Compound & Space group & Method & Bulk modulus [GPa] \\
\hline
Y2NiGe & P21/m & DFT-r2SCAN & 83 \\
TiFeCo$_{2}$ & Fm$\bar{3}$m, cubic & DFT-r2SCAN & 180 \\
Pb$_{5}$Bi$_{2}$Te$_{8}$ & P$\bar{3}$m1, trigonal & r2SCAN+rVV10 & 38 \\
Th(TeO$_{3}$)$_{2}$ & P2$_{1}$/c, monoclinic & DFT-r2SCAN & 46 \\